{"compound": "Li₂PdSb", "space_group": "#216", "method": "r²SCAN with the coupling to phonons", "electronic specific heat coefficient γ calculated with r2SCAN [mJ/(mol K²)]": 4.19}